Calculated properties

According to r2SCAN+DMFT at 600 K with a fixed double counting, tetrataenite (FeNi) has a paramagnet's power factor at 600 K by DMFT of 0.0 μW/(cm K²).
At the r2SCAN+rVV10 level, B3 CaTe shows a bulk modulus of 28 GPa. In the lab, CaTe (rocksalt, Fm-3m) shows a bulk modulus of 41.8 GPa.
According to HSE06, Zn2NI [Pnma] has a calculated band gap of 2.93 eV.
According to r2SCAN, Zr2Se [No. 194] has a formation energy of -1.02 eV per atom.
At the r2SCAN with the gap of HSE06, with independent particles level, ScNbO4 [Cmcm] shows a highest principal refractive index at 450 nm of 2.40.
According to r2SCAN+rVV10, RbGa3 [No. 119] has a magnetic moment of 0.00 μB per atom.
According to r2SCAN, ScRh6SiP3 [No. 174] has a volume of 14.0 Å³ per atom.
According to r2SCAN, SrAuGa [No. 44] has a magnetic moment of 0.00 μB per atom.
At the r2SCAN level, KLiSe [No. 129] shows a highest vibration at Γ, without the longitudinal shift of 372 cm⁻¹, a scattering efficiency of the strongest Raman line between 700 and 1400 cm⁻¹ of 0.0 10⁻⁹ per cm and steradian and a scattering efficiency of all the Raman lines between 700 and 1400 cm⁻¹, longitudinal ones aside of 0.0 10⁻⁹ per cm and steradian.
According to PBEsol, Co8Ge [No. 139] has a bulk modulus of 228 GPa.
At the r2SCAN level, the (10-12) surface of Sc2TiN3 [P-3m1] shows a work function of 2.47 eV.
At the Boltzmann equation in r2SCAN+rVV10 level, SrCaMgP2 [No. 36] shows a share of the lattice thermal conductivity that is tunnelling between modes at 300 K by the Boltzmann equation in r2SCAN of 4.40 %, a ratio of the best direction's lattice thermal conductivity to the worst's at 300 K by the Boltzmann equation in r2SCAN of 1.71, a lattice thermal conductivity in its worst direction at 300 K by the Boltzmann equation in r2SCAN of 2.62 W/(m K), a mean width of the phonons, as a share of their frequency, at 300 K by the Boltzmann equation in r2SCAN of 1.58 % and a mean lattice thermal conductivity in r2SCAN with dispersion forces at 300 K of 3.49 W/(m K).